First-principles data

AlGaPAs (P3m1), SL with (m, n) = (3, 3) by DFT (PBEsol) => density 3.916 g/cm3, average nearest-neighbor distance 2.386 angstrom, lattice parameter a 3.932 angstrom, c-axis length 19.25 angstrom, Al–neighbour distance averaged over the 4 closest atoms 2.410 angstrom, Ga–neighbour distance averaged over the 4 closest atoms 2.405 angstrom
Pt-Ni-Cu compound PtNiCu (P3m1) by DFT (PBEsol) => density 13.99 g/cm3, average nearest-neighbor distance 2.513 angstrom, lattice parameter a 2.643 angstrom, c-axis length 6.225 angstrom, Pt–neighbour distance averaged over the 12 closest atoms 2.638 angstrom
ReMoSSeTe2 (P3m1), SL with (m, n) = (1, 1) by rev-vdW-DF2 => density 8.256 g/cm3, average nearest-neighbor distance 2.558 angstrom, lattice parameter a 3.367 angstrom, c-axis length 13.29 angstrom, Mo–neighbour distance averaged over the 6 closest atoms 2.630 angstrom, Re–neighbour distance averaged over the 6 closest atoms 2.579 angstrom
Bi4O4TeS (P4/mmm), SL with (m, n) = (1, 1) by DFT (PBE) => density 8.994 g/cm3, average nearest-neighbor distance 2.549 angstrom, lattice parameter a 3.945 angstrom, c-axis length 12.57 angstrom, Te–neighbour distance averaged over the 22 closest atoms 3.775 angstrom, S–neighbour distance averaged over the 22 closest atoms 3.606 angstrom
Ta2MoWN4 (tantalum molybdenum tungsten nitride) (P-6m2), SL with (m, n) = (2, 2) by DFT (r2SCAN) => density 13.78 g/cm3, average nearest-neighbor distance 2.200 angstrom, lattice parameter a 2.908 angstrom, c-axis length 22.95 angstrom, Mo–neighbour distance averaged over the 6 closest atoms 2.210 angstrom, W–neighbour distance averaged over the 6 closest atoms 2.197 angstrom
smithsonite (ZnCO3) by DFT (PBEsol) => density 4.461 g/cm3, average nearest-neighbor distance 1.453 angstrom, lattice parameter a 4.659 angstrom, c-axis length 14.90 angstrom, Zn–neighbour distance averaged over the 6 closest atoms 2.104 angstrom; vs measured: density 4.4 g/cm³ (hexagonal, 293 K), a = 4.653, c = 15.026 Å (smithsonite)
ordered Al0.5Ga0.5P (P-4m2), SL with (m, n) = (2, 2) by DFT (PBE) => density 3.158 g/cm3, average nearest-neighbor distance 2.382 angstrom, lattice parameter a 3.895 angstrom, c-axis length 11.00 angstrom, Ga–neighbour distance averaged over the 4 closest atoms 2.386 angstrom, Al–neighbour distance averaged over the 4 closest atoms 2.382 angstrom
NbVO4 (niobium vanadium oxide) (Cmmm), SL with (m, n) = (1, 1) by DFT (PBEsol) => density 5.341 g/cm3, average nearest-neighbor distance 1.971 angstrom, lattice parameter a 6.568 angstrom, lattice constant b 6.660 angstrom, c-axis length 2.954 angstrom, V–neighbour distance averaged over the 6 closest atoms 1.966 angstrom